{"formula": "V3Ti4(01-15) surface", "sg": "R-3m", "xc": "PBEsol", "surface energy per unit area [J m⁻²]": 2.1}
{"formula": "ZnAlON", "sg": "Pmc21", "xc": "r2SCAN+rVV10", "formation energy from the elements [eV per atom]": -1.7}
{"formula": "MgCdTe2", "sg": "P-4m2", "xc": "r2SCAN+rVV10, for one domain at 0 K", "magnitude of d33 along [001] [pC/N]": 0.0}
{"formula": "PbBa", "sg": "Cmcm", "xc": "Ziman's formula (on r2SCAN's electron-phonon coupling, with PBEsol's spin-orbit correction)", "r2SCAN phonon-limited temperature coefficient of resistivity α at 300 K with any correction for spin-orbit coupling [% per K]": 0.339}
{"formula": "Cd4SrLi", "sg": "P6/mmm", "xc": "r2SCAN", "net spin moment [Bohr magnetons per atom]": 0.0}
{"formula": "tetragonal tantalum metal", "sg": "P42/mnm", "xc": "r2SCAN", "r2SCAN superconducting gap anisotropy on the Fermi surface [%]": 28, "clean-limit coherence length (r2SCAN) [nm]": 51, "λL (clean limit, r2SCAN) [nm]": 136, "λep⟨(ħω)²⟩ with the r²SCAN functional [meV²]": 128, "electron-phonon-coupling-weighted log-average phonon energy [meV]": 11.9}
{"formula": "MnCuO3F", "sg": "C2/m", "xc": "r2SCAN+U+rVV10", "net spin moment [Bohr magnetons per atom]": 0.5}
{"formula": "TiMnSn4", "sg": "P6222", "xc": "r2SCAN, for the best-conducting or the mean polarisation", "lowest plasmon resonance energy (max-conductivity or avg. polarization) [eV]": 14.78}